First-principles data

Ti₂TaNb₃Mn₆ (I4mm) | MACE-MPA-0 (machine-learned potential) | cell volume per atom: 14.1 Å³/atom
Pd2CuIn (I4/mmm), (100) surface, 8.1 Å film | r2SCAN | surface formation energy: 1.43 J m-2
Ti₄Rh₂Pt₂Cu₃AgAl₄ (I4̄2m) | PET-OMat-S (machine-learned potential) | ΔE_f: -0.64 eV per atom
CdSnAsSb (Cm) | r2SCAN | cell volume per atom: 31.7 Å³/atom
TiPtNiZn (I4̄m2), neutral antisite Ti on the Zn sublattice, 32-atom host supercell | BEEF-vdW (remark: doubtful: the average over energy may be far from the value at the Fermi level itself, and can even change the other way) | N(E) within ~0.4 eV of E_F: 0.685 states/eV per atom
MgCu₂O₃ (Pmmn), substitutional F on the O site (5-fold site), x_F = 16.7% | optB86b-vdW | N(E) within ~0.4 eV of E_F: 0.461 states/eV per atom
La₃CSb (P6₃/mmc), (101̄0) surface, slab thickness = 18.1 Å | r2SCAN | calculated bandgap: 0.00 eV
Ga₃N₂P (C2), (100) surface, slab thickness = 10.1 Å | r2SCAN | ionization potential: 5.84 eV